We ran TASK on Si_Hf near the a-HfO<sub>2</sub>/a-In<sub>3</sub>GaZn<sub>2</sub>O<sub>8</sub> interface (6-coordinated site (all O) in amorphous In<sub>3</sub>GaZn<sub>2</sub>O<sub>8</sub>, 0.2 Å away from interface 1) (remark: one site in one model; the glass itself may hold the carrier; includes a wider rearrangement of the stack; involves a charge at which the stack's own anions bond to each other; not converged with the cell's size; the same calculation in HSE06 missed its lab check) and found that its ε(+2/0) − E<sub>VBM</sub>, a-In<sub>3</sub>GaZn<sub>2</sub>O<sub>8</sub> is 0.01 eV.